Calculated properties

MoCu2 [I4/mmm], constrained to the NbCu2 lattice | HSE06 | density of states within about 0.2 eV of the Fermi energy: 0.528 states/eV per atom | average electron speed at the Fermi level: 5.573 10⁵ m/s
NaGeH3 (germylsodium) [R3m] | r²SCAN | computed band-gap energy: 2.88 eV
Hf3Ru2Au [P4/mmm] | HSE06 | computed band-gap energy: 0.00 eV
CdSnS2 [P4/mmm] | GGA-PBEsol (remark: without LO-TO splitting) | highest-frequency Γ mode without LO–TO splitting: 199 cm⁻¹
CoAl3 [Cmcm] | BEEF-vdW | density of states within about 0.2 eV of the Fermi energy: 0.472 states/eV per atom
NaHHfF6 [P1] | r²SCAN | computed band-gap energy: 8.06 eV
Ba3SrTaNbSe9 [P3m1] | MACE-MPA-0 (machine-learned potential) | lowest optical-branch frequency at the BZ center (negative for an imaginary mode): -62.62 cm⁻¹
MnFeZn4 [P4/mmm], uniaxially strained by +1.6% along [100], zero transverse strain | PET-OMat-S (machine-learned potential) (remark: without LO-TO splitting) | highest-frequency Γ mode without LO–TO splitting: 223 cm⁻¹
Al6P2AsSb3 [P3m1], constrained to the Ga6P2AsSb3 lattice | SevenNet-l3i5 (machine-learned potential) (remark: without LO-TO splitting) | highest-frequency Γ mode without LO–TO splitting: 416 cm⁻¹
NiTeSe [P3m1], constrained to the PdTeSe lattice | HSE06 | density of states within about 0.2 eV of the Fermi energy: 0.372 states/eV per atom | average electron speed at the Fermi level: 5.263 10⁵ m/s
Cs2BaSrF6 [Fm-3m] | DD-RSH-CAM | computed band-gap energy: 11.64 eV
AlGa3N2As2 [P3m1] | LDA | enthalpy of formation: -0.34 eV atom⁻¹